Calculated properties

InGaZnO4 (amorphous, quench rate = 3 K/ps), O atom (bonded to 1 In and 2 Ga; 3.75 Å from the defect) at an O vacancy (charge +2; the missing O was bonded to 1 Ga and 2 Zn; nearest metals Ga at 2.0 Å, Zn at 2.1 Å, Zn at 2.7 Å, Ga at 3.1 Å and Ga at 3.1 Å)
functional: r2SCAN
remark: not checked against measurements; a learned potential made the glass; the structure isn't a minimum in HSE06; includes a lasting rearrangement of the glass; without the cell's charged background, about 0.2 eV higher per unit of positive charge; with the core hole its sign may differ
initial-state contribution to the O 1s binding energy shift from the average over O atoms in the defect-free film: -0.20 eV
initial-state ΔBE(O 1s) vs. the same atom without the defect: -0.22 eV